{"compound": "the gas-phase reaction HfI4 + C6H5OH → Hf(OC6H5)I3 + HI", "system": "second reactant: a molecular model of a phenolic hydroxyl; surface modeled: an oxidised carbon mask, or a resist", "method": "ωB97M-V//ωB97X-D3(BJ)", "remark": "not checked against measurements", "enthalpy change from reactants to products at 298 K [kJ mol⁻¹]": -22.9, "Gibbs free energy change for the reaction at 100 °C and 1 bar [kJ mol⁻¹]": -21.9, "Gibbs free energy change for the reaction at 200 °C and 1 bar [kJ mol⁻¹]": -21.1, "Gibbs free energy change for the reaction at 300 °C and 1 bar [kJ mol⁻¹]": -20.3, "Gibbs free energy change for the reaction at 400 °C and 1 bar [kJ mol⁻¹]": -19.5}
{"compound": "gas-phase reaction Rh(EtCp)(chd) → Rh(cyclo[CH2CHCHCHCHCH])(EtCp) + H", "system": "chd: 1,3-cyclohexadiene", "method": "RPBE//PBE0-D3(BJ)", "remark": "not checked against measurements", "molar enthalpy of reaction at 298 K [kJ mol⁻¹]": 312.3}
{"compound": "gas-phase reaction ZrCp2Cl2 + H2O → ZrCpCl2(OH) + CpH", "method": "r2SCAN-D4//PBE0-D3(BJ)", "remark": "not checked against measurements", "reaction enthalpy change, ΔH_rxn (298 K) [kJ mol⁻¹]": 18.2}
{"compound": "gas-phase reaction TaMe5 + NH3 → TaMe4(NH2) + CH4", "method": "ωB97M-V//PBE0-D3(BJ)", "remark": "not checked against measurements", "reaction enthalpy change, ΔH_rxn (298 K) [kJ mol⁻¹]": -112.0, "Gibbs free energy change of the reaction at 298 K and 1 bar [kJ mol⁻¹]": -111, "Gibbs free energy change of the reaction at 500 K and 1 bar [kJ mol⁻¹]": -110, "Gibbs free energy change of the reaction at 700 K and 1 bar [kJ mol⁻¹]": -110}